Calculated properties

titanium nitride (lattice fixed to that of HfN) was studied in PBE, where its C44 equals 128.9 GPa, its ν_VRH equals 0.154, its longitudinal wave speed c_L in a polycrystal equals 7.281 km/s, its polycrystalline shear wave velocity equals 4.657 km/s and its elastic-constant Debye temperature T_D equals 671.9 K. In the lab, unstrained TiN (cubic, Fm-3m) shows a Poisson's ratio of 0.19. In the lab, unstrained TiN (rock-salt (B1), Fm-3m) shows a Debye temperature of 636 K.

A two-dimensional crystal of S1 Se7 Sn2 Zr2 was studied in r2SCAN, where its density of states within about 0.2 eV of the Fermi energy equals 0.129 states/eV per atom.

Within PBE, rhombohedral C6 Si5 Sn1 (space group R3, rhombohedral) (-0.75% uniaxial strain parallel to [11̄00]) is found to have a calculated energy gap of 2.3 eV.

Within revPBE, trigonal Co3 Si4 V2 (space group P3̄m1, trigonal) is found to have a density of states within about 0.2 eV of the Fermi energy of 0.347 states/eV per atom.